| Compound | Case | Theory | Remark | Result |
|---|---|---|---|---|
| O interstitial near the o-Hf0.5Zr0.5O2(100)/a-SiO2 interface | 0.4 Å into the orthorhombic Hf0.5Zr0.5O2 from interface 1, bonded to 1 Hf + 2 O at charge +2, bonded to 1 Hf + 1 Si + 1 Zr at charge -2 | HSE06 | one site in one model; its depth differs with its charge | net spin moment (charge state +1) 1 μB; length of the O atom's shortest bond, to O (charge state +1) 1.334 Å; intrinsic atomic orbital (IAO) charge of the O atom (charge state +1) -0.34 e; largest Hirshfeld spin of one atom, on O (charge state +1) 0.71 μB |
| an S vacancy near the interface of amorphous HfO2 on monolayer MoS2 | 1.5 Å into the monolayer MoS2 from interface 1, at a site bonded to 3 Mo | HSE06+D3(BJ) | one site in one model | net spin moment (charge state 0) 0.00 μB; shortest distance across the vacancy, Mo-Mo (charge state 0) 3.08 Å |
| complex of one oxygen vacancy and 2 hydrogen atoms near the interface of HfO2 on GaN(0001) | amorphous HfO2 on GaN(0001) (Ga face), interface no. 1, 0.8 Å from the interface into the HfO2 | HSE06 | one site in one model | net spin moment (charge state 0) 0.00 μB |
| N vacancy with added H near the Al2O3/GaN(0001) interface | distance from interface 1 4.1 Å, within GaN, (0001) Ga-face in contact with Al2O3 | HSE06 | one site in one model | net spin moment (charge state +1) 1 μB; length of the H atom's shortest bond, to Ga (charge state +1) 1.745 Å; intrinsic atomic orbital (IAO) charge of the H atom (charge state +1) -0.14 e; largest Hirshfeld spin of one atom, on Ga (charge state +1) 0.21 μB |
| an N vacancy with added 2 H near the interface of Al2SiO5 on GaN(0001) | 1.5 Å into the GaN from interface 1, the Ga face, (0001), of GaN against Al2SiO5 | HSE06 | one site in one model; the defect moves or rebonds away from this site | net spin moment (charge state +3) 0.00 μB |
| CH-substituted 1T-PtS2 single layer, CH on the S sublattice, free-standing | - | HSE06 | such sites, shapes and spins missed their lab check | net spin moment (charge +1) 0.0 μB; net spin moment (charge 0) 1 μB; net spin moment (charge -1) 0.0 μB |
| Pt on Si's site near the interface of pseudomorphic Si0.75Ge0.25 on Si(001) | 1.9 Å into the Si from interface 1, Si coordination 4 | HSE06 | one site in one model | net spin moment (charge state -2) 0.00 μB; length of the Pt atom's shortest bond, to Si (charge state -2) 2.293 Å; intrinsic atomic orbital (IAO) charge of the Pt atom (charge state -2) 0.24 e |
| La on Si's site near the interface of SiO2 on the polar faces of 4H-SiC | 0.9 Å into the 4H-SiC from interface 2, the C face, (000-1), of 4H-SiC against SiO2, at a site bonded to 4 C | HSE06 | one site in one model; its depth differs with its charge | net spin moment (charge state -3) 0.00 μB; length of the La atom's shortest bond, to O (charge state -3) 2.103 Å; intrinsic atomic orbital (IAO) charge of the La atom (charge state -3) 1.22 e |
| N-on-O substitution near the SiO2/polar Al0.25Ga0.75N interfaces | d = 1.1 Å into a-SiO2 from the metal-polar (0001) Al0.25Ga0.75N interface (#1), site coordinated by 1 Al and 1 Si | HSE06 | one site in one model | net spin moment (charge state +2) 1 μB; length of the N atom's shortest bond, to O (charge state +2) 1.354 Å; intrinsic atomic orbital (IAO) charge of the N atom (charge state +2) -0.30 e; largest Hirshfeld spin of one atom, on N (charge state +2) 0.62 μB |
| N_O defect near the interface between amorphous SiO2 and the amorphous InGaZnO4 beneath it | site with 1 Ga and 2 In neighbors in amorphous InGaZnO4, 1.3 Å away from interface 1 | HSE06 | one site in one model | net spin moment (charge state +4) 1 μB; length of the N atom's shortest bond, to O (charge state +4) 1.146 Å; intrinsic atomic orbital (IAO) charge of the N atom (charge state +4) 0.15 e; largest Hirshfeld spin of one atom, on N (charge state +4) 0.61 μB |
| O vacancy near the amorphous Al2O3/β-Ga2O3(-201) interface | 6.0 Å from interface 1 on the β-Ga2O3 side, 4-fold Ga-coordinated site | HSE06 | one site in one model | net spin moment (charge state 0) 0.00 μB; shortest distance across the vacancy, Ga-Ga (charge state 0) 2.91 Å |
| one O2 molecule on suspended monolayer h-BN containing a four-atom pore of one N and its three neighbours, edged by 6 atoms each terminated with one H | at the saddle point for passage through the sheet | HSE06-D3(BJ) on r²SCAN+rVV10 geometries | - | net spin moment 2 μB; calculated gap between the filled and empty levels at Γ (in a periodic sheet of 74 atoms) 1.68 eV |